First-principles data

At the optB88-vdW//rev-vdW-DF2 level, the reaction RuCp2* → Ru(Cp)* + (Cp)* on Ru(10-15) precovered with 8.9 CO per nm² (periodic surface cell of 1.69 square nanometres) (remark: the same calculation in rev-vdW-DF2 missed its lab check on clean surfaces' barriers; the saddle has no imaginary mode on a rigid slab) shows a change in apparent activation energy relative to the clean surface, both measured from the gas phase of 2.48 eV.

According to RPBE//rev-vdW-DF2, the reaction MoOCl₄* + Si* → MoOCl₃* + SiCl* on Si-terminated Mo₃Si(110) precovered with 8.9 Si per nm² (periodic surface cell of 1.35 square nanometres) (remark: only an estimate, as no saddle converged; it binds differently on the clean surface; the top lies below the separated reactants or products) has a change in apparent activation energy relative to the clean surface, both measured from the gas phase of 0.33 eV.